crystal; space group; theory; remark; result
LaY2ScO; P4/mmm, No. 123; r²SCAN; -; "plasma frequency 2.48 eV; rms Fermi velocity 2.53 ×10⁵ m/s; resistivity times mean free path 22.3 ×10⁻¹⁶ Ω m²; lowest plasma frequency 2.11 eV; highest plasma frequency 2.65 eV; resistivity times mean free path along best axis 20.0 ×10⁻¹⁶ Ω m²"
Rb3NaTiO4; P21/c, No. 14; r²SCAN; -; "field gradient Vzz (Na) 0.63 ×10²¹ V/m²; field gradient's asymmetry (Na) 0.96; quadrupole coupling size (Na) 1.58 MHz; highest NQR line (Na) 0.905 MHz; field gradient Vzz (Ti) 1.15 ×10²¹ V/m²; field gradient's asymmetry (Ti) 0.68"
Ti4TaNb; P-1; r²SCAN; -; "mean Bader basin volume (Ti) 14.1 Å³; mean Bader basin volume (Ta) 26.3 Å³; mean Bader basin volume (Nb) 22.1 Å³"
C13H11N3O; P-1; r2SCAN+rVV10; -; "bulk over shear modulus 2.27; longitudinal sound speed 3.86 km/s; transverse sound speed 2.04 km/s; mean sound speed 2.28 km/s; Debye temperature 322 K; minimum lattice thermal conductivity 1.0 W/(m K)"
Y3MgAg3In2; Amm2, No. 38; r²SCAN; -; "colour CIELAB (L*) 79; colour CIELAB (a*) 1; colour CIELAB (b*) 4; colour CIELAB (C*) 4"
TiIrGa; P-62m, No. 189; r²SCAN; -; "states at the Fermi level per eV per atom of its element (Ti 3d) 0.24; states at the Fermi level per eV per atom of its element (Ir 5d) 0.066; states at the Fermi level per eV per atom of its element (Ga 4s) 0.007; states at the Fermi level per eV per atom of its element (Ga 4p) 0.089"
ZrInGa2; P4/mmm, No. 123; r²SCAN; -; "interband ε2 (3 eV) 15; interband ε2 (5 eV) 13"
CsRbRuO4; P21/m, No. 11; r2SCAN shifted to the HSE06 gap; -; "refractive index at long wavelengths 1.85; electronic permittivity 3.41; refractive index at 589 nm 1.91; birefringence at long wavelengths 0.053; birefringence at 589 nm 0.067; onset of direct absorption at 1 per μm 2.77 eV"
LaTaB4; P6/mmm, No. 191; r²SCAN; -; "permittivity at 633 nm (ε1) 1.6; permittivity at 633 nm (ε2) 23"
Mg2RhAl; P4mm, No. 99; r²SCAN; -; "field gradient Vzz (Rh) 1.20 ×10²¹ V/m²; field gradient's asymmetry (Rh) 0.00; field gradient Vzz (Al) 0.82 ×10²¹ V/m²; field gradient's asymmetry (Al) 0.00; quadrupole coupling size (Al) 2.89 MHz; highest NQR line (Al) 0.868 MHz"
Sr2Ir3PdGa4; P-4m2, No. 115; r²SCAN; -; "absorption of a small sphere in water (400 to 700 nm) 18 μm²/μm³; absorption of a small sphere in water (700 to 1350 nm) 5.0 μm²/μm³"
barium cobalt vanadate; R-3, No. 148; r2SCAN+U; -; mean spins with what they induce (Co) 3 μB
La12Rh6In; Im-3, No. 204; r²SCAN; -; "electrons per atom (filled shells, In 5s) 1.3; band centre from the Fermi level (filled shells, In 5s) -5.16 eV; electrons per atom (filled shells, In 5p) 2.3; band centre from the Fermi level (filled shells, In 5p) -1.07 eV"
C18H26N4O10S2; P-1, No. 2; r2SCAN+rVV10; -; "electron density of states mass 4.9 m_e; effective density of conduction states at 300 K 2.7e+20 per cm³; distance to the next conduction band 0.27 eV; hole mass 10 m_e; hole density of states mass 9.1 m_e; effective density of valence states at 300 K 6.8e+20 per cm³"
TaNbWMn; F-43m; r²SCAN; -; "site moments (Ta) -0.27 μB; site moments (Nb) -0.31 μB; site moments (W) 0.15 μB; site moments (Mn) 1.40 μB"
Sr2RuZn6; P-3m1, No. 164; r²SCAN; -; "plasma frequency 3.30 eV; rms Fermi velocity 4.03 ×10⁵ m/s; resistivity times mean free path 20.5 ×10⁻¹⁶ Ω m²; lowest plasma frequency 3.18 eV; highest plasma frequency 3.36 eV; resistivity times mean free path along best axis 20.1 ×10⁻¹⁶ Ω m²"
C26H32N2O13; C2, No. 5; r2SCAN+rVV10; -; "nearest neighbours (H–O) 0.98 Å; nearest neighbours (H–N) 1.02 Å; nearest neighbours (C–H) 1.08 Å; nearest neighbours (C–O) 1.21 Å; nearest neighbours (C–C) 1.38 Å"
CsP4N7; Pnma; r²SCAN; -; "mean Bader charge (Cs) 0.85 e; mean Bader charge (P) 3.65 e; mean Bader charge (N) -2.20 e"
Sr3TeSe2; P-3m1, No. 164; r2SCAN+rVV10 shifted to the HSE06 gap; -; "refractive index at long wavelengths 2.24; electronic permittivity 5.00; refractive index at 589 nm 2.37; birefringence at long wavelengths 0.003; birefringence at 589 nm 0.000; onset of direct absorption at 1 per μm 3.18 eV"
C6H12ClCuNO5; Cc, No. 9; r2SCAN+rVV10; -; "mean Bader charge (N) -1.10 e; mean Bader charge (H) 0.24 e; mean Bader charge (Cu) 1.13 e; mean Bader charge (C) 0.63 e; mean Bader charge (O) -1.21 e; mean Bader charge (Cl) -0.64 e"
Tl4Y3PaTe8; R-3m, No. 166; r2SCAN+rVV10; -; "electrons per atom (filled shells, Tl 6s) 1.9; band centre from the Fermi level (filled shells, Tl 6s) -6.12 eV; electrons per atom (filled shells, Tl 6p) 1.0; electrons per atom (filled shells, Y 4d) 1.9; electrons per atom (filled shells, Pa 6d) 2.3; electrons per atom (filled shells, Pa 5f) 2.0"
C16H8F2N2O2; P21/c, No. 14; r2SCAN+rVV10; -; "quadrupole coupling size (N) 3.52 MHz; highest NQR line (N) 2.98 MHz; field gradient Vzz (F) 27.4 ×10²¹ V/m²; field gradient's asymmetry (F) 0.12"
HfWSi; Pnma, No. 62; r²SCAN; metallic, and in good metals electrons carry most of the heat; "bulk over shear modulus 1.76; longitudinal sound speed 5.30 km/s; transverse sound speed 3.01 km/s; mean sound speed 3.35 km/s; Debye temperature 392 K; minimum lattice thermal conductivity 0.98 W/(m K)"
FrBe2F5; C2, No. 5; r²SCAN; -; calculated band gap 7.60 eV